First-principles data

We ran r2SCAN+rVV10 on a bilayer of H-WSeTe (Se-W-Te from the bottom) sliding from AbA BaB to AbA CbC stacking (atomic planes listed from the bottom, A/B/C for anions and a/b/c for cations) (remark: not checked against measurements) and found that its magnitude of the electrostatic potential step across a lone H-WSeTe layer on this lattice is 0.748 V, its change in the electrostatic potential offset (upper vacuum plateau minus lower) is -42.7 mV, its 2D switchable OOP polarization (half the absolute change in dipole moment per area) is 0.189 pC/m, its interlayer adhesion energy in AbA BaB stacking is 22.54 meV/Å², its activation barrier E<sub>a</sub> for lateral sliding from the AbA BaB stacking order is 32.92 meV per unit cell and its sliding barrier per unit area E<sub>b</sub>/A from AbA BaB stacking is 3.252 meV/Å².